Computed values

compound & space group & case & method & mean nearest-neighbor separation [Å] & film thickness measured between the outermost atomic centers [Å] & minimum interatomic distance [Å] \\
\hline
alpha-cristobalite germania (1 0 1) & P4₁2₁2, no. 92 & 8.2 Å thick film & hybrid DFT (HSE06) & 1.750 & 5.596 & 1.724 \\